crystal & case & theory & remark & result \\
\hline
atomic N adsorbed on fluorinated monoclinic HfO2(-111), with 18.3 F per nm² & coverage 0.76 per nm² & HSE06-D3//r²SCAN+rVV10 & not checked against measurements; the surface is metastable, as it has a lower form; a bond of the surface opens & ΔE$_{ads}$ (negative means binding) -0.73 eV; E$_{ads}$ (vs. ½ N$_{2}$) 4.18 eV \\
transfer of one hydrogen atom from Ni(CH$_{2}$CHCH$_{2}$)* to the surface, leaving Ni(CH$_{2}$CHCH)*, on NiAl(110) (Al/Ni-terminated, 6.4 preadsorbed Al(CH$_{3}$)/nm²) & in-plane cell area 0.94 nm² & RPBE//rev-vdW-DF2 & this method puts whole depositions too far uphill; the layer rearranges into a higher form than its reference, and a lower one may exist; an adsorbed state may be short-lived & ΔE of reaction with adsorbates at infinite separation 1.07 eV \\